SrLa8Zr7N16 (P1), (103) surface by r²SCAN → surface energy 0.89 J m⁻²